DFT results

At the r2SCAN+rVV10 level, polar orthorhombic (Pca21) HfO₂ with Ce on 6.25% of the cation sites (Hf₃₀Ce₂O₆₄ SQS (one configuration), (001) film, in-plane strain -3% biaxial, single domain, long axis labelled 1, polarization axis labelled 3 with its sense taken from the fluorite parent) (remark: not checked against measurements; functionals disagree widely) shows a piezoelectric constant d33,f of a clamped film (along its normal) of -1.38 pm/V.

According to r²SCAN, wurtzite AlN doped with 8.33% Sc on the cation sites ((0001) monodomain film, in-plane biaxial strain -1%, a single quasi-random Al₄₄Sc₄N₄₈ configuration) (remark: not checked against measurements) has a piezoelectric constant d33,f of a clamped film (along its normal) of 4.11 pm/V.

At the r²SCAN level, polar orthorhombic (Pca21) HfO2 with uncompensated vacancies on 1.56% of the O sites ((111) film at 0% biaxial strain, Hf32O63 cell, single domain, axis 1 the long one and 3 along the polarization as counted from fluorite) (remark: not checked against measurements) shows a piezoelectric constant d33,f of a clamped film (along its normal) of -1.77 pm/V.

At the r2SCAN+rVV10 level, polar Pca2₁ Hf₀.₅Zr₀.₅O₂ containing Ba on 6.25% of cation sites together with compensating O-site vacancies on 3.12% of O sites (Hf₁₅Zr₁₅Ba₂O₆₂ SQS (one configuration), (111) film, in-plane strain -2% biaxial, single domain, long axis labelled 1, polarization axis labelled 3 with its sense taken from the fluorite parent) (remark: not checked against measurements) shows a piezoelectric constant d33,f of a clamped film (along its normal) of -9.95 pm/V.